| Compound | Space group | Method | Result |
|---|---|---|---|
| Sc4Ru2Cu | R-3m, No. 166 | DFT (r2SCAN) | 3d-projected electron count per Sc site in the occupied bands 1.8; normalized first moment of the occupied Sc 3d projected density of states about EF -1.86 eV; 4d-projected electron count per Ru site in the occupied bands 7.7; normalized first moment of the occupied Ru 4d projected density of states about EF -1.98 eV; 3d-projected electron count per Cu site in the occupied bands 9.7; normalized first moment of the occupied Cu 3d projected density of states about EF -3.45 eV |
| CsGd(SeO4)2 | P-3, No. 147 | DFT (r2SCAN) | 4p-projected electron count per Se site in the occupied bands 1.4; barycentre of the filled part of the Se 4p band referenced to the valence band edge Ev -5.00 eV; 2p-projected electron count per O site in the occupied bands 4.9; barycentre of the filled part of the O 2p band referenced to the valence band edge Ev -1.81 eV |